When HfGeO₄ (hafnium germanate) [#119] is calculated with PBEsol, the arithmetic mean of the Voigt and Reuss shear moduli is 59.74 GPa, the Young's modulus (Voigt–Reuss–Hill average) is 161.8 GPa, the elastic modulus C11 is 322.3 GPa, the elastic modulus C12 is 101.5 GPa and the elastic modulus C13 is 139.4 GPa.
When Ir1 O4 W1 [#109] is calculated with PBEsol, the incompressibility is 276 GPa.
When Ag1 Ir1 Mg4 Sn2 [#187] is calculated with MS-PBEl, the density of electronic states g(E) within roughly 0.2 eV on either side of the Fermi level is 0.246 states/eV per atom.
We ran PBEsol on Ag1 Sc1 Y2 [#123] and found that its elastic modulus C13 is 51.80 GPa, its elastic modulus C33 is 60.83 GPa, its elastic modulus C44 is 42.26 GPa, its direction-averaged Drude plasma frequency is 3.417 eV, its unscreened plasma energy in the basal plane is 3.754 eV and its Drude plasma frequency for light polarized along c is 2.616 eV.
When Ga2 Mg1 N4 Si1 [#121] (external pressure of 9 GPa) is calculated with PBEsol, the minimum optical phonon frequency ω_min at the Γ point (imaginary modes negative) is 210.2 cm-1, the relative permittivity ε_r (electronic contribution, averaged over directions) is 5.062, the polarization-averaged long-wavelength refractive index is 2.250 and the optical anisotropy Δn (n_e − n_o) is 0.022.
When Ag1 Co3 Ni2 [#123] is calculated with r2SCAN, the magnetic moment is 1.17 μB/atom.
We ran PBEsol on Ca5B3O9F [Cm] (+1.5% uniaxial strain along [010], other dimensions held) (remark: without LO-TO splitting) and found that its highest optical phonon frequency at Γ is 1314 cm-1.
When In4BiSb3 [P-43m] is calculated with HSE06, the highest Gamma-point phonon wavenumber of the calculated cell is 172.1 cm-1 and the mixing energy relative to InSb and InBi in the F-43m structure is 4.185 meV per atom.